DFT results

Q: What does r2SCAN+D3(BJ)-ATM give for the (001) surface of LaAl3O6 (C2/c) (5.4 Å film)?
A: The IP is 5.77 eV.

Task: estimate the HSEsol result for the SSeTeZn3 (1 0 0) surface (Imm2) (8.1 Å thin film).
Answer: IP 5.88 eV

Q: What does PBEsol+D3(BJ) give for a thin (100)-oriented layer of CdGeK2Se4 (film thickness ~8 Å, plane indexed on the ordered lattice)?
A: The IP is 5.34 eV.

Q: What does HISS give for the ordered SnS0.2Se0.8 (1 1 0) surface (I4/mmm) (11.8 Å thin film)?
A: The IP is 4.60 eV.